Within HSE06+BSE, SnPt2S4Se2 (space group P3m1, No. 156) is found to have a median ħω of optical transitions of 2.993 eV.

Ga2SSe2 (space group I41md) (at 2 GPa) was studied in DFT-r2SCAN, where its median ħω of optical transitions equals 6.109 eV.

cubic PbHfO3 (space group Pm-3m) was studied in DFT-r2SCAN, where its median ħω of optical transitions equals 6.643 eV.

BiSeI (space group P21/m) was studied in DFT (LDA), where its median ħω of optical transitions equals 3.275 eV.